PdNiGeSi in Pm, under uniaxial strain of +2.4% in the [100] direction
functional: DFT-PBEsol
remark: doubtful: the k-mesh, or the interpolation on it, may be too coarse
elastic strain energy: 1.056 meV atom⁻¹
uniaxial stress σ (positive in tension): 0.429 GPa

α-TiO in C2/m, -1% biaxial strain in the (001) plane
functional: DFT-PBEsol
elastic strain energy: 2.950 meV atom⁻¹
mean in-plane stress σ_∥ (positive = tensile): -4.556 GPa

4H-ZnS in P63mc, under biaxial strain of +1.5% in the (0001) plane, other dimensions fixed
functional: DFT-PBEsol
hole effective mass m_h* harmonically averaged over directions: 0.386 mₑ
elastic strain energy: 4.496 meV atom⁻¹
mean in-plane stress σ_∥ (positive = tensile): 2.651 GPa
experiment: unstrained ZnS (phase not stated): hole mass 0.59 m_e

GeWO5 in Pmm2
functional: DFT-PBEsol
remark: doubtful: the gap is so narrow that the bands may be inverted
hole effective mass m_h* harmonically averaged over directions: 2.468 mₑ

WMo3Se8 in Pm
functional: r²SCAN+rVV10
N(E) within ~0.4 eV of E_F: 0.242 states/eV per atom

WNb2VO8 in Pm, uniaxial strain ∥ [100]: +3%, transverse dimensions constant
functional: DFT-PBEsol
electron spin polarization in an energy window around E_F: 22.06 %
uniaxial stress σ (positive in tension): 9.778 GPa

Ni2InAlO5 in P63/mmc
functional: PBE+U
average volume per atom: 11.5 Å³/atom

Ge3SSeTe in Cm, under uniaxial strain of +2.4% in the [001] direction
functional: DFT-PBE
elastic strain energy: 1.150 meV atom⁻¹
uniaxial stress σ (positive in tension): 0.622 GPa

ScGa2AlO6 in Cm
functional: LAK
effective mass of electrons: 0.37 mₑ

MgHgSeTe in R3m, under uniaxial strain of -4.5% in the [1-100] direction
functional: MACE-MPA-0 (machine-learned potential)
lowest zone-center optical phonon frequency (negative if imaginary): 34.90 cm-1

Nb2Cr2CN in P4mm, -4.5% uniaxial strain along [100]
functional: PET-OMat-S (machine-learned potential)
average volume per atom: 11.4 Å³/atom

yavapaiite-type BaSnP2O8, under uniaxial strain of -4.5% in the [010] direction
functional: DFT-r2SCAN
remark: doubtful
hole effective mass m_h* harmonically averaged over directions: 1.946 mₑ